First-principles data

NdMgAg2 (space group R-3m); r²SCAN (remark: 4f moments left out); magnetization M 0.00 μ_B/atom
Br3 Mn1 Mo1 Te1 (space group Cmc21); r2SCAN+U+rVV10; magnetization M 0.00 μ_B/atom
NaPbTiOsO6 (space group Cm); r²SCAN; ρ 7.97 g/cm³; formation energy with respect to competing phases 26 meV/atom; cohesive energy (E_coh) 5.34 eV atom⁻¹; electronic density of states at the Fermi level N(EF) 0.10 per eV per atom
Cr1 H1 O2 (space group Pmn21); r²SCAN; max. atomic moment 2.38 μB; net magnetization 0.00 T; energy of the lowest non-ferromagnetic order relative to the ferromagnetic state -13 meV per magnetic atom